At the r2SCAN on HSE06 geometries level, Zn(In)-Si(In) in bixbyite In2O3 (charge +1, spin 1/2, on the In site with 6 O at a mean 2.19 Å and the In site with 6 O at a mean 2.19 Å, about C1 symmetry, nucleus: In with 5 O at 2.09 to 2.19 Å, 4.31 Å from the atom with the most spin) (remark: a lower, rearranged state exists; the isotropic part lacks core polarization) shows an A_iso(¹¹⁵In) of -20.1 MHz and an anisotropic ¹¹⁵In hyperfine interaction constant b (A∥ = a + 2b) of 0.30 MHz. According to HSE06 ΔSCF on r2SCAN+rVV10 geometries, a C atom (bonded to 3 H and O; one of 4 alike) of intact adsorbed Hf(OMe)4 on β-Si3N4(0001) surface with 6.0 F and 6.0 NH per nm² (adsorbed at an areal density of 0.67/nm²) (remark: not checked against measurements; at best metastable, as a reacted form is lower) has an Eb(C 1s) − Eb(1s of C bonded to 3 H and O in gaseous Hf(OMe)4) of -0.70 eV. According to r²SCAN, V(O)-Ge(La) in hexagonal La2O3 in P-3m1, No. 164 (defect charge +3, sites: O (6 × La at 2.73 Å) and O (4 × La at 2.37–2.45 Å)) has a Bader charge on a single O atom at 4.7 Å from the defect centre of -1.38 e, a Bader charge on a single La atom at 4.8 Å from the defect centre of 2.09 e, a Bader charge on a single O atom at 5.0 Å from the defect centre of -1.37 e, a Bader charge on a single O atom at 5.2 Å from the defect centre of -1.37 e and a Bader charge on a single La atom at 5.4 Å from the defect centre of 2.12 e. At the optB86b-vdW on r2SCAN geometries level, Os dissolved in CW2 in P-31m, No. 162 (chemical-potential range limited by precipitation of the pure elements or by vacancies forming spontaneously, without other compounds as competing phases) (remark: the same calculation in r2SCAN missed its lab check) shows an equilibrium Ea for W-vacancy-assisted diffusion from the ground-state site, W-rich of 4.13 eV and a C-rich equilibrium activation enthalpy of diffusion via V_W, with its most stable site as the zero of energy of 4.05 eV. At the HSE06-D3(BJ)//r2SCAN+rVV10 level, the reaction H* + H* → H2(g) (recombinative desorption) at two bonded surface atoms (In-H and P-H) on InP (110) surface, otherwise clean (cell cross-section 1.47 nm² parallel to the surface) (remark: not checked against measurements) shows a reaction energy to the separated products of 0.35 eV, a reaction energy with products still adsorbed of 0.23 eV and an energy required to desorb the gaseous product of 0.12 eV. At the HSE06 on r2SCAN geometries level, a Zn atom (bonded to 4 O; 3.96 Å from the defect) at an O vacancy (charge 0; the missing O was bonded to 2 Ga and 1 Zn; nearest metals Ga at 1.4 Å, Zn at 1.9 Å, Ga at 2.0 Å, Ga at 3.3 Å and Ga at 3.4 Å) in amorphous oxide of Ga and Zn in the atomic ratio 1:1 (remark: such values missed their lab check; a learned potential made the glass) shows a ⁶⁷Zn quadrupolar coupling constant C_Q of -26.8 MHz. According to r²SCAN, an O vacancy (charge +2) in non-crystalline In–Ga–Zn oxide with [In]:[Ga]:[Zn] = 4:1:1 (remark: not checked against measurements; a learned potential made the glass; with the core hole its sign may differ; some sites include a lasting rearrangement of the glass) has a scatter (1σ) of the initial-state O 1s binding-energy shift among 31 sites, each averaged over the O within 4 Å of the defect, relative to the same atoms without it of 0.13 eV. According to G0W0@ωB97X-D3(BJ)//ωB97X-D3(BJ), gaseous B(iPr)3 (name: triisopropylborane) (remark: not checked against measurements) has a binding energy of occupied level 14, counted from the highest, with levels of like energy grouped of 22.2 eV, a binding energy of occupied level 15, counted from the highest, with levels of like energy grouped of 24.4 eV and a binding energy of occupied level 16, counted from the highest, with levels of like energy grouped of 25.0 eV. At the ωB97M-V with measured sublimation enthalpies and rev-vdW-DF2's formation energy of the solid level, Ti(N(CH3)2)4(gas) + 2 SiH4(gas) → TiSi2(solid) + 2 HN(CH3)2(gas) + 2 CH3NCH2(gas) + 4 H2(gas) (remark: this method missed its lab check) shows a ΔH_rxn(298 K) of 1.18 eV. At the r2SCAN+rVV10 level, the etch step (*Si)GeCl3 → *SiCl + GeCl2(g) (GeCl2 leaving; once the site has reacted with 2 Cl2) on Cl-terminated Si0.5Ge0.5(100)-(2×1) with one Cl per dimer atom (at the Ge that starts bonded to Cl at 2.18, Cl at 2.18, Cl at 2.20, Cl at 2.77 and Si at 2.53 Å, whose 2.18 Å bond breaks, whose 2.53 Å bond breaks, 1.22 nm² cell) (remark: includes the strain of a crowded layer; one random arrangement of the alloy) shows a Δμ⊥ per cell (initial surface → TS, outward positive) of 0.12 e Å, a Hirshfeld charge of the reacting Si in the TS of 0.05 e, a Hirshfeld charge of the reacting Ge in the TS of 0.26 e and a Hirshfeld charge of the reacting Cl in the TS of -0.12 e. According to LAK with a full core hole on r2SCAN geometries, an O atom (neighbours Ga at 1.87 Å (which has 4 O), Zn at 1.95 Å (4 O), In at 2.07 Å (4 O); 3.2 Å from the defect) at an O vacancy (charge +2; the missing O was bonded to 1 In and 2 Ga; nearest metals In at 1.9 Å, Ga at 2.2 Å, Ga at 2.7 Å, Ga at 3.4 Å and Ga at 3.5 Å) in non-crystalline In–Ga–Zn oxide with [In]:[Ga]:[Zn] = 3:2:1 (broadened by 1 eV, energy scale aligned to the experimental peak of ZnO) (remark: such values missed their lab check; a learned potential made the glass; includes a lasting rearrangement of the glass) has an oxygen K-edge photoabsorption onset (defined by σ reaching 0.25 Mb) of 532.27 eV, an E_centroid (O K-edge XAS, 528–548 eV) of 538.37 eV, an energy of the 1st of 2 peaks in the oxygen K-edge X-ray absorption spectrum of 534.0 eV and an absorption peak position E_peak at the O K edge (peak 2 of 2) of 544.7 eV. At the r²SCAN level, an O atom (bonded to 3 In and 1 Ga; 3.28 Å from the defect) at interstitial H (charge -1; as a hydroxyl; nearest metals In at 2.1 Å, In at 2.4 Å, In at 2.4 Å, In at 2.7 Å and In at 2.8 Å) in amorphous oxide of In and Ga in the atomic ratio 2:1 (remark: such values missed their lab check; a learned potential made the glass; the structure isn't a minimum in HSE06; it may ionize in a larger cell; metals trap two of the electrons, and in HSE06 such forms are almost never as stable as charge +1) shows a NQCC C_Q for ¹⁷O of -1.87 MHz and an EFG asymmetry parameter η of 0.50.